Computed values

* W2B(211) with a SrPd5(0001) overlayer: r2SCAN+rVV10 separation work 4.57 J/m², shortest film–substrate distance 2.10 angstrom, Φ(SrPd5) − Φ(W2B) 0.201 eV